A15 Mo3Ge [Pm-3n]
functional: r2SCAN+rVV10
formation energy per atom: -0.18 eV atom⁻¹
experimental value: formation enthalpy -0.0544 eV/atom

HfTiW4N2 [P21/m], 2 + 2 superlattice
functional: TPSS
remark: doubtful: it includes the strain energy of another functional's geometry
formation energy per atom: -0.80 eV atom⁻¹

BiSnIn4Au4 [P3m1], 2 + 2 superlattice
functional: SevenNet-l3i5 (machine-learned potential)
formation energy per atom: -0.07 eV atom⁻¹

AlAuPt [Cmmm], 1 + 1 superlattice
functional: r2SCAN+SOC
formation energy per atom: -0.57 eV atom⁻¹

InAuPt2 [I4/mmm]
functional: TM
remark: doubtful: it includes the strain energy of another functional's geometry
formation energy per atom: -0.33 eV atom⁻¹

Zn2PdY3 [P4/mmm]
functional: PET-OMat-S (machine-learned potential)
formation energy per atom: -0.56 eV atom⁻¹

Ru2LaAsSi [I4mm]
functional: r2SCAN
formation energy per atom: -0.95 eV atom⁻¹

Al2MoCrV2Nb2 [Pmn21], 2 + 2 superlattice
functional: r2SCAN
formation energy per atom: -0.11 eV atom⁻¹

In2Ag2SeSTe2 [R3m], 1 + 1 superlattice
functional: LDA
remark: doubtful: it includes the strain energy of another functional's geometry
formation energy per atom: -0.17 eV atom⁻¹

NbTaS4 [P-3m1], 2 + 2 superlattice
functional: r2SCAN
remark: doubtful: it includes the strain energy of another functional's geometry
formation energy per atom: -1.19 eV atom⁻¹

HfTiS4 [P-6m2], 1 + 1 superlattice
functional: LDA
remark: doubtful: it includes the strain energy of another functional's geometry
formation energy per atom: -1.37 eV atom⁻¹

Ti3Sb [Cmcm]
functional: r2SCAN
formation energy per atom: -0.40 eV atom⁻¹